1. dipolar dissociation (DD) channel e⁻ + SbH₂I → I⁻ + [SbH₂]⁺ + e⁻ (gas phase): ωB97M-V//ωB97X-D3(BJ) (remark: not checked against measurements) thermochemical threshold E_th(0 K) 7.70 eV
2. free-standing rutile (P42/mnm) SnO₂(101) slab with 6 cation layers, surface loading of 1 NH₃ for every 27 Å² of each face: one-shot HSE06 on r2SCAN+rVV10 orbitals and geometries (remark: not checked against measurements; sensitive to the arrangement of H; a one-shot gap may be too wide; the k-mesh can miss a band edge) E_ea averaged over the two sides 3.20 eV, theoretical bandgap (counting any surface states) 2.8 eV
3. α-cristobalite SiO2(101) with 4.9 single silanols per nm², C atom (in C12H15HfO; bonded to 3 H and C; one of 2 alike) of the adsorbed product of the step O-Hf(MeCp)2(OMe)* + H2O + H2O → O-Hf(MeCp)2(OH)* + MeOH + H2O (earlier: Hf(MeCp)2Me(OMe) binds at O-H and loses Me as CH4), coverage 0.61 per nm²: r2SCAN on r2SCAN+rVV10 geometries (remark: the product may have lower forms) ground-state partial charge on C from Bader analysis 0.07 e, Bader charge on C in the core-hole state, including the charge of the hole -1.12 e, gain in QTAIM electron population of the adsorbate due to the core hole (exaggerates the charge transfer) 0.07, full span of initial-state C 1s XPS shifts within the set of like atoms (highest − lowest) 0.35 eV
4. Pb single atom on pristine 1H-phase MoTe₂ monolayer, free-standing: RPBE on r2SCAN+rVV10 geometries (remark: not checked against measurements) activation energy for penetration of the sheet from the site where it lands 4.05 eV
5. gas-phase reaction TaCl5 + SiH4 → TaHCl4 + SiH3Cl: transition-state theory on ωB97M-V//PBE0-D3(BJ) (remark: not checked against measurements) log10 of the effective first-order rate constant in s⁻¹ for 100 Pa of coreactant at 200 °C -5.1, log10 of the effective first-order rate constant in s⁻¹ for 100 Pa of coreactant at 300 °C -3.7, log10 of the effective first-order rate constant in s⁻¹ for 100 Pa of coreactant at 400 °C -2.7
6. amorphous InGaZnO4 (cooled at 270 K/ps), Ga atom (bonded to 4 O at 1.84 to 1.92 Å), defect-free, quenched sample 5: LAK on r2SCAN geometries (remark: such values missed their lab check; a learned potential made the glass) quadrupole interaction constant C_Q of the ⁷¹Ga nucleus 23.7 MHz
7. D022 Al3Ti(112) with one adsorbed C atom per cell, A = 110 Å² per surface cell: r2SCAN + Boltzmann transport (remark: this method missed its lab check on pure metals) 1 − p, with p the Fuchs specularity parameter (0 for specular reflection) 0.895, dρ/d(1/t) per surface in the thick-film limit, averaged over transport directions 22.60 μΩ cm nm, thickness-normalised excess resistivity Δρ·d for one surface of a thick film, current in the [111̄] direction 27.98 μΩ cm nm, thickness-normalised excess resistivity Δρ·d for one surface of a thick film, current in the [11̄0] direction 17.23 μΩ cm nm, σ_diff per defect 22.7 Å², surface-defect resistivity increase times thickness, referred to the clean surface, per 1 nm⁻² of defects 5.73 μΩ cm nm
8. In-Ga-O in the amorphous phase (In:Ga at. ratio 3:1), O atom (bonded to 3 In and 1 Ga; 2.95 Å from the defect) at an O vacancy (charge 0; the missing O was bonded to 2 In and 1 Ga; nearest metals Ga at 1.6 Å, In at 2.0 Å, In at 2.2 Å, Ga at 3.0 Å and In at 3.5 Å): LAK on r2SCAN geometries (remark: such values missed their lab check; a learned potential made the glass) ¹⁷O quadrupole coupling constant (C_Q) 1.04 MHz